- TaBO₄ (I4₁/amd), at 300 K: DFT (r2SCAN) lattice thermal conductivity κL of an individual 100 nm crystallite along the a axis 18 W m⁻¹ K⁻¹, phonon thermal conductivity in the b direction inside one 100 nm grain 18 W m⁻¹ K⁻¹, c-axis lattice thermal conductivity of a single 100 nm grain 19 W m⁻¹ K⁻¹
- Gd₃MgAlS₇ (P6₃): DFT (r2SCAN) average second-order on-site IFC of Gd atoms 115 N/m, average second-order on-site IFC of Mg atoms 107 N/m, average second-order on-site IFC of Al atoms 215 N/m, average second-order on-site IFC of S atoms 122 N/m
- Sr₂VWO₆ (C2/m): hybrid DFT (HSE06) electronic contribution to the dielectric constant 7.71, optical refractive index 2.78, Δn 1.143, normal-incidence reflectance below the band gap 0.221, electronic dipole polarizability 20.3 Å³ per formula unit
- wurtz-stannite AgCd₂GaS₄, Ga(2p3/2) photoemission peak: hybrid DFT (HSE06) core-level binding energy referenced to the VBM 1113.46 eV